Calculated properties

Task: estimate the r²SCAN+rVV10 result for the reaction N-H* + ZrCl4 → N-ZrCl3* + HCl (first ligand exchange) on NH-terminated TiN(111) with NH at every N site of the next layer (lateral cell area of 0.93 nm²).
Answer: Bader charge of reacting N (TS) -1.62 e, Bader charge of reacting H (TS) 0.39 e, Bader charge of reacting Zr (TS) 2.44 e and Bader charge of reacting Cl (TS) -0.50 e

Q: What does r²SCAN+rVV10 give for the etch step (*N)3Si(NH2) + HCl(g) → (*N)2SiCl(NH2) + *NH (HCl breaking the Si-N back bond) on β-Si3N4(10-10) with 4.5 NH2 and 4.5 NH per nm² (1.32 nm² cell) (remark: the saddle covers only a later part of the step; charges from the smooth valence density)?
A: The QTAIM charge of the reacting N atom in the transition state is -2.01 e, the QTAIM charge of the reacting Si atom in the transition state is 2.94 e, the QTAIM charge of the reacting Cl atom in the transition state is -0.73 e and the QTAIM charge of the reacting H atom in the transition state is 0.48 e.